InCl₂I in C2/m
functional: GW (G0W0 from PBE)
computed band gap: 4.47 eV

Ca2IrPtZn in Cm
functional: r²SCAN
DOS within ~0.4 eV of EF: 0.337 states/eV per atom
highest zone-center phonon frequency of the computed cell: 235.7 cm-1

L10 PtNi in P4/mmm
functional: EAM (force field)
mean atomic volume: 12.6 Å³ per atom

ordered Al₀.₂₅Ga₀.₇₅SeF in P3m1
functional: rVV10
lowest optical phonon frequency at Γ (imaginary shown as negative): 56.84 cm-1

SnIn₃Ca₂ in Cm
functional: AM05
DOS within ~0.2 eV of EF: 0.400 states/eV per atom

W₂HfO₈ in P3̄m1, +1.6% biaxial strain in the (0001) plane
functional: HSE06+D3
computed band gap: 5.27 eV

HfSe₂IBr in C2
functional: vdW-DF-cx
remark: doubtful: it includes the strain energy of another functional's geometry
mixing energy relative to HfSe₂I₂ and HfSe₂Br₂ in the C2/m structure: 10.35 meV/atom

CdLiRbTe₂ in I4̄m2
functional: r²SCAN
density: 4.663 g/cc
average nearest-neighbor distance: 3.071 Å
a-axis length: 4.605 Å
lattice parameter c: 15.45 Å
avg. NN distance at the Cd site (4 neighbors): 2.862 Å

LiCd2InSe2S2 in Fmm2
functional: rMS-RPBEl
mean atomic volume: 26.8 Å³ per atom

InSc₄GaN₆ in P3m1
functional: r²SCAN
mean atomic volume: 11.3 Å³ per atom

Zr₃Mg in I4/mmm, -1.5% biaxial strain in the (001) plane
functional: LDA
average Fermi velocity: 2.679 10⁵ m/s

Al₂In₂Sc₃N₇ in R3̄m, +2% biaxial strain in the (0001) plane, other dimensions held
functional: HSE
remark: without LO-TO splitting
maximum zone-center phonon frequency (no LO-TO splitting): 701 cm-1

SnRh₂Ba in R3̄m
functional: PET-OMAD-S (machine-learned potential)
lowest optical phonon frequency at Γ (imaginary shown as negative): 63.84 cm-1

Pt₂Hf in I4/mmm
functional: PET-OMat-S (machine-learned potential)
elastic stiffness c44: 68.75 GPa
Poisson's ratio νH in the Hill approximation: 0.361

Ir₃Ru₂NiSc₆ in C2/m, +3% uniaxial strain along [010]
functional: r²SCAN
longest Ir–neighbour distance in the first coordination sphere: 2.786 Å
average strain perpendicular to the loading direction: -0.799 %

HgSc4As4Se in R3m, +1.5% uniaxial strain along [11-20]
functional: revPBE0+SOC
computed band gap: 2.74 eV

CuAg₂ in P4/mmm
functional: r²SCAN
mean atomic volume: 15.4 Å³ per atom

stishovite (SiO2) in P42/mnm
functional: GGA-PBEsol
density: 4.228 g/cc
average nearest-neighbor distance: 1.768 Å
a-axis length: 4.194 Å
lattice parameter c: 2.683 Å
closest interatomic contact involving silicon: 1.768 Å
lab value: density = 4.287 g/cm³ (stishovite, calculated from cell), a = 4.179, c = 2.665 Å (stishovite, 298 K, X-ray diffraction)

PbCsO₆I in P312, at 5 GPa
functional: r²SCAN
computed band gap: 2.30 eV

AgAu3C4N4S4 in Pm
functional: GGA-PBEsol
conduction-band effective mass: 0.79 m_0

LaPtGe3 in I4mm
functional: GGA-PBEsol
mean atomic volume: 19.9 Å³ per atom

NiLaSr₂ in P4mm
functional: r²SCAN
density: 4.359 g/cc
average nearest-neighbor distance: 3.236 Å
a-axis length: 3.716 Å
lattice parameter c: 10.28 Å
Sr-site bond distance averaged over the first neighbor shell: 3.951 Å

Mg₄GeTe₃S₂ in Cm
functional: LAK
hole effective mass mh* harmonically averaged over directions: 0.120 m_0

CdCa₂S₃ in Immm
functional: HISS
computed band gap: 1.88 eV